First-principles data

Sc4Al3Ge [Pmm2] / r²SCAN / maximum ρλ over the transport axes 26.2 ×10⁻¹⁶ Ω m²